At the r2SCAN level, Nb35Ti27Zr38 metallic glass (remark: a learned potential made the glass) shows a volumetric mass density of 6.682 g/cm3, a mean coordination number (MCN) of 12.537, an average bond distance of 3.061 angstrom and a ΔE_f of 0.158 eV per atom.